compound; space group; method; ΘD (elastic) [K]
Ti2PdSi2; Immm; DFT-PBEsol; 539.8
Sr2Pd; I4/mmm; DFT-HSE06; 164.7
BaLaZnNbO6; P1; DFT-PBEsol; 412.4
Mg2HgZnTe4; P3m1; DFT-PBEsol; 169.4
KBaBiI6; P312; WC; 69.04
RbLiMgS2; I-4m2; DFT-PBEsol; 283.6
Pb5Se4Te; C2/m; HISS; 205.7
MgHg2S3; Cmc21; DFT-PBEsol; 191.0
ordered Cs1.5Rb0.5S; P-4m2; DFT-PBEsol; 128.9
VMoSb4; Cm; DFT-PBEsol; 342.3
Lu2InS; R-3m; DFT-PBEsol; 251.0
KLiBe2As2; P-3m1; DFT-PBEsol; 376.8
YNi4Sn; Cmmm; DFT-HSE06; 368.2
CrRh; P4/mmm; DFT-HSE06; 590.5
Ba4N2HI; R-3m; DFT-PBEsol; 207.8
Na2LiAgBe4Sb4; C2/m; PET-OMat-S (machine-learned potential); 203.7
CaNi3ZnAl; P2/m; DFT-HSE06; 403.5
Cs2K2H3Br; Pmmm; DFT-PBEsol; 131.1
Cs2ThAu2Te4; C2/m; DFT-r2SCAN; 110.9
MgCd4Se5; I-4m2; DFT-PBEsol; 190.0
Ba3Mg3AsP2H3; R3; DFT-PBEsol; 316.7
Cs3RbC4N4; Fmm2; DFT-PBEsol; 115.8
ZnAl2SeTe3; P1; DFT-PBEsol; 228.0
W2IrPt; I4/mmm; DFT-PBEsol; 410.1